Formula	System	Theory	Remark	Result
Mo(110), with half a layer of O in threefold hollows (2×1)	recoil ejection of Mo from the surface, kick along the outward normal to the Mo atom, which has 10 Mo-Mo and 2 Mo-O bonds to the surface and lies 1.12 Å below the highest atom, 1.12 nm² cell at 0 K, one trajectory after a recoil of 11.75 eV	r²SCAN molecular dynamics	-	magnetic moment within the Mo's atomic spheres (at 104.78 fs) 4.31 μB; magnetic moment within the Mo's atomic spheres (at 131.78 fs) 4.40 μB; magnetic moment within the Mo's atomic spheres (at 164.77 fs) 4.46 μB; magnetic moment within the Mo's atomic spheres (at 203.77 fs) 4.54 μB
surface decomposition of SiF2I* to SiF2* + I* on the Si termination of Mo5Si3(110)	-	rev-vdW-DF2	this method missed its lab check	activation barrier from the adsorbed reactant 0.25 eV
amorphous InGaO_x (In/Ga = 1/1)	O atom (of a hydroxyl; neighbours Ga at 1.94 Å (which has 4 O), In at 2.28 Å (6 O), In at 2.40 Å (4 O); H at 1.004 Å; 1.0 Å from the defect) at interstitial H (charge -1; as a hydroxyl; nearest metals Ga at 2.3 Å, Ga at 2.6 Å, In at 2.6 Å, Ga at 2.6 Å and In at 2.7 Å)	HSE06 ΔSCF on r²SCAN geometries	a learned potential made the glass; metals trap two of the electrons, and in HSE06 such forms are almost never as stable as charge +1; includes a lasting rearrangement of the glass; without the cell's charged background, about 0.2 eV higher per unit of positive charge	core-level O 1s binding-energy shift (relative to its element's mean in the defect-free film) 1.50 eV
amorphous In-Ga-Zn oxide (In:Ga:Zn = 10:1:1)	O atom (bonded to 3 In and 1 Zn at 1.98 to 2.25 Å), defect-free, quenched sample 5	r2SCAN meta-GGA	such values missed their lab check; a learned potential made the glass	quadrupole coupling C_Q of ¹⁷O -2.63 MHz; field-gradient asymmetry η 0.41